Simulation summary

Formula & Symmetry & Case & Method & Remark & Result & experimental value \\
\hline
CuPt-ordered GaAlAs2 & R3m & (11-20) surface & the study of adsorption in HSE06+D4 (starting from r2SCAN's structures) & - & adsorption energy of H by HSE06+D4 0.62 eV & - \\
Ge1 Mg1 Rh1 & P4/nmm & - & r2SCAN meta-GGA & - & volume 16.9 Å³/atom & - \\
Be4 Se1 Te3 & P-4m2 & - & DD-RSH-CAM with spin-orbit coupling & - & theoretical excess of the least direct gap over the band gap by DD-RSH-CAM 0.00 eV & - \\
Mg2 N3 Nb1 & Cmc2_1 & - & HSE06 hybrid DFT & - & theoretical band gap 3.80 eV & - \\
Rb3GeS3 & C2/m & - & HSE06 hybrid DFT & - & theoretical least direct gap 3.36 eV; theoretical band gap with spin-orbit coupling 3.30 eV & - \\
VRuP2 & Pmc21 & (110) surface & the study of adsorption in HSE06+D4 (starting from r2SCAN's structures) & - & adsorption energy of H by HSE06+D4 -0.55 eV; adsorption energy of N by HSE06+D4 -0.33 eV; adsorption energy of H less that of N by HSE06+D4 -0.23 eV & - \\
Sc3InS6 & I41/amd & (001) surface & r2SCAN meta-GGA & - & ionization potential 6.10 eV & - \\
orthorhombic ZnSnN2 & Pna2_1 & - & the study of doping limits (r2SCAN, against HSE06's band edges) & - & n-type doping limit below the conduction-band bottom -0.97 eV; p-type doping limit above the valence-band top 0.90 eV; higher doping limit 0.90 eV & - \\
LaAg4Zn2 & I4/mmm & - & r2SCAN meta-GGA & - & theoretical band gap 0.00 eV & - \\
Hf2ZnAl3 & R-3m & - & r2SCAN meta-GGA & - & volume 16.7 Å³/atom & - \\
Gd2 Ge2 O7 & P1 & - & r2SCAN meta-GGA & - & bulk modulus 121 GPa & - \\
CaLa2GeO6 & P21/c & - & r2SCAN meta-GGA & - & magnetic moment 0.00 μB/atom & - \\
Ca1 I8 In2 & C2/m & - & r2SCAN+rVV10 & - & binding energy of a hydrogen-like donor 218.75 meV; orbital radius of a hydrogen-like donor 6.2 Å; static permittivity that screens a point charge 5.4 & - \\
K2Pb2Ge2O7 & P-3 & - & r2SCAN meta-GGA & - & theoretical band gap 3.48 eV & - \\
Fe1 Ge1 Re2 & I-4m2 & (112) surface & r2SCAN meta-GGA & on (112), N next to Re, H to Fe and Re & barrier to splitting adsorbed NH3 in r2SCAN 1.14 eV; barrier to splitting gaseous NH3 in r2SCAN 0.16 eV; transition-state energy for splitting NH3 in r2SCAN 0.16 eV & - \\
K1 Se4 Tb1 & P4/nbm & - & r2SCAN+rVV10 & - & formation energy -1.38 eV/atom & - \\
Bi2 S2 Se1 & Pnma & - & r2SCAN+rVV10 & - & density 7.14 g/cm³; energy above competing phases 4 meV/atom; cohesive energy 3.23 eV/atom & - \\
Al8 P1 Sb7 & F-43m & - & HSE06 hybrid DFT & - & volume 28.1 Å³/atom & - \\
Hg3ZnTe4 & I-42m & - & QSGW with the vertex & - & band gap by QSGW with the vertex 0.75 eV; least direct gap by QSGW with the vertex 0.75 eV & - \\
Li3LaPd2 & C2/m & - & r2SCAN meta-GGA & - & density 5.49 g/cm³; energy above competing phases 5 meV/atom; cohesive energy 3.27 eV/atom; states at Fermi level 0.39 per eV per atom & - \\
beta1-Mg3In & - & (0001) surface & r2SCAN meta-GGA & - & adsorption energy of whole H2O in r2SCAN -0.49 eV & - \\
Sc5Te2 & Cmcm & (001) surface & r2SCAN meta-GGA & - & surface energy 0.89 J/m2 & - \\
Sr6SnO8 & Fm-3m & - & r2SCAN meta-GGA & - & formation energy -2.80 eV/atom & - \\
Al6 Ga1 In17 O36 & P1 & - & r2SCAN meta-GGA & - & volume 11.7 Å³/atom & - \\
N2 O3 Ti3 & Cmcm & - & r2SCAN meta-GGA & - & density 3.99 g/cm³; energy above competing phases 14 meV/atom; cohesive energy 6.62 eV/atom & - \\
Hf4 N8 Sc3 & C2/m & - & r2SCAN+rVV10 & - & bulk modulus 225 GPa & - \\
Cu23 Lu6 & Fm-3m & - & r2SCAN meta-GGA & - & spin polarisation of the current, negative for the minority spin 0.00 %; lowest plasma frequency of any direction 3.93 eV; highest plasma frequency of any direction 3.93 eV; resistivity times mean free path 13.7 10⁻¹⁶ Ω m²; resistivity times mean free path, along the best axis 13.7 10⁻¹⁶ Ω m²; resistivity times mean free path, along the worst axis 13.7 10⁻¹⁶ Ω m² & - \\
Mo2 Nb1 O6 & P4_2nm & - & r2SCAN+U & - & volume 11.8 Å³/atom & - \\
Bi2 Pb3 Te6 & R-3m & - & r2SCAN+rVV10 & - & magnetic moment 0.00 μB/atom & - \\
La2 Pt1 Si1 & Amm2 & - & r2SCAN meta-GGA & - & energy of the cheapest swap of two unlike atoms 0.26 eV & - \\
breyite (CaSiO3) & P-1 & neutral O vacancy, O-rich & r2SCAN meta-GGA & - & formation energy 5.84 eV & - \\
sillenite-type Bi12GeO20 & - & - & r2SCAN, of the electrons alone, at long wavelengths & - & refractive index 2.381; birefringence 0.000 & refractive index 2.55 (body-centred cubic, at 510 nm, 298 K) \\